Calculated properties

r²SCAN gives orthorhombic CuTa4Te4 (Pbam) a root-mean-square Fermi speed ⟨v_F²⟩^(1/2) of 2.01 10⁵ m/s, a plasma energy along the a direction of 0.89 eV, a b-axis plasma frequency of 1.06 eV, a plasma frequency for light polarized along c of 3.23 eV and a plasma energy ratio ħω_p(highest)/ħω_p(middle) from the r2SCAN meta-GGA of 3.1.